Calculated properties

Crystal	Symmetry	Case	Functional	Ionization energy [eV]
Al4GeO8(001) slab	No. 12	22.8 Å thick film	LAK	6.90